Calculated properties

Within DFT-LDA, orthorhombic Ca₂PF(010) (No. 59) (4.2 Å film) is found to have a surface energy of 0.82 J/m².
Neutral H in an interstitial position in tetragonal RhCo₂Pt (No. 123) (32-atom cell) was studied in optPBE-vdW, where its N(E) within ~0.4 eV of E_F equals 1.355 states/eV per atom, its spin polarization near E_F equals -29.64 %, its net magnetic moment of the simulation cell (spin only) equals 36.57 μ_B and its maximum site-projected spin moment equals 1.813 μ_B.
orthorhombic Mn₂Fe₂PdPt₅Ni₆ (No. 42) was studied in GGA-PBEsol, where its formation energy from the elements equals -0.19 eV per atom.
Within HSE, a neutral Sc-on-Cu antisite (site 3 of 3) in orthorhombic MgSc₆Cu₅ (No. 65) (36-atom cell, from the pure elements) (remark: doubtful: it includes the strain energy of another functional's geometry) is found to have an E_f of 1.95 eV.
Within r2SCAN+rVV10, orthorhombic Cr₂B(010) (7.3 Å film) (remark: doubtful: it includes the strain energy of another functional's geometry) is found to have a surface energy of 4.12 J/m².
Within GGA-PBEsol, the (010) surface of InMnF3 (Ama2) (13.5 Å film) (remark: not the ground state) is found to have an electron affinity (EA) of 2.69 eV.
orthorhombic La₆Ag₃Au (No. 38) was studied in r2SCAN+D3(BJ)-ATM, where its formation energy from the elements equals -0.31 eV per atom.
Within mTASK, monoclinic PtNb₂S₄Se₂ (No. 12) is found to have a N(E) within ~0.4 eV of E_F of 0.128 states/eV per atom.
Within GGA-PBEsol, orthorhombic Al₂BP₃(100) (No. 44) (3.6 Å film) is found to have a VBM depth below vacuum of 5.84 eV.
The neutral O vacancy (next to 1 Ga, 1 Mg and 2 V) in orthorhombic MgVGaO₄ (No. 74) (28-atom cell) was studied in r2SCAN+D3(BJ), where its N(E) within ~0.4 eV of E_F equals 0.116 states/eV per atom, its spin polarization near E_F equals 99.94 %, its net magnetic moment of the simulation cell (spin only) equals 8 μ_B and its maximum site-projected spin moment equals 1.607 μ_B.
Within r2SCAN+SOC, hexagonal BaPd₂Cu₃ (No. 191) is found to have a N(E) within ~0.4 eV of E_F of 0.285 states/eV per atom.
A neutral Co vacancy (next to 5 Hf and 3 Zr) in Hf3ZrCo4 (R-3m) (32-atom cell) was studied in r²SCAN, where its average outward movement of the atoms coordinating the defect site equals -0.051 angstrom and its largest displacement of a host atom equals 0.074 angstrom.
Within r2SCAN+rVV10, the (10-10) surface of Ni6Cu3Sn2Sb (P-3m1) (3.6 Å film) is found to have a work function of 4.44 eV.
The neutral Ba vacancy in double perovskite Ba₂CdTeO₆ (30-atom cell) was studied in r²SCAN, where its average outward movement of the atoms coordinating the defect site equals 0.076 angstrom and its largest displacement of a host atom equals 0.117 angstrom.
Within GGA-PBEsol, the neutral Co vacancy in tetragonal FeRh₂Co (No. 119) (32-atom cell) is found to have a N(E) within ~0.4 eV of E_F of 1.407 states/eV per atom, a spin polarization near E_F of 1.03 % and a maximum site-projected spin moment of 2.569 μ_B.
Within PET-OMAD-S (machine-learned potential), monoclinic Hg₂Mg₄SSe₅ (No. 8) is found to have a θ_D from the mean sound velocity of 183.8 K.
Within HISS+SOC, the (110) surface of CsZnInP2 (C2/m) (11.9 Å film) is found to have a computed band gap E_g of 1.62 eV.
The (010) surface of Ga4N2PAs (Cm) (3.5 Å film) was studied in DFT-LDA (remark: doubtful: it includes the strain energy of another functional's geometry), where its surface energy equals 0.39 J/m².
The (110) surface of MoPt (Pmma) (7.0 Å film) was studied in HSEsol, where its N(E) within ~0.2 eV of E_F equals 0.714 states/eV per atom.
Substitutional In on the Hg site in rhombohedral ordered Cd₀.₇₅Hg₀.₂₅S₀.₅Se₀.₅ (No. 160) (1 in 4) was studied in r²SCAN, where its unit-cell parameter a equals 4.275 angstrom, its lattice constant c equals 41.69 angstrom, its average distance from the dopant site to its 4 nearest neighbors equals 2.531 angstrom and its per-atom volume change ΔV/V_0 equals 0.937 %.
Within r2SCAN+D3(BJ)-ATM, tetragonal Ti₂GeO₆ (No. 136) is found to have a directionally averaged hole effective mass (harmonic mean) of 1.790 m_e.
Substitutional Sc on the Ca site in CaO (6.25% Sc) was studied in r2SCANh, where its computed maximum bandgap in the neighbourhood of the Fermi energy equals 4.700 eV and its computed E_gap (HOMO-LUMO) equals 0.000 eV. As measured, undoped CaO (Fm-3m) has a band gap of 7.0 eV.
Substitutional N on the S site (next to 1 Hf and 2 V) in a sheet of Hf₂VS₄Te₂ (1 in 12) was studied in GGA-PBEsol, where its work function equals 5.26 eV.
Within HSE06+D3(BJ), substitutional Ga on the vanadium site in hexagonal MoVSe₂Te₂ (No. 187) (1 in 4) (remark: doubtful) is found to have a net magnetic moment of the simulation cell (spin only) of 5.739 μ_B.